DFT results

HISS predicts that Ga_Ge in V₂Sc₂Ge₂N (#139) (1 out of 10) (remark: doubtful: the cells may be in different spin or electronic states, so their differences needn't come from the stated change) has an electronic density of states near the Fermi level (within about 0.4 eV) of 0.459 states/eV per atom.

AM05 gives Al₂CoLaMg (#123) (remark: doubtful: the average over energy may be far from the value at the Fermi level itself, and can even change the other way) an electronic density of states near the Fermi level (within about 0.4 eV) of 0.418 states/eV per atom.